crystal  space group  case  method  longest Se bond length in the first coordination shell [Å]  average lateral strain [%]
monoclinic SnMgPb$_2$Se$_4$  P2/m  +1.5% [010] uniaxial strain  r2SCAN  3.143  -0.439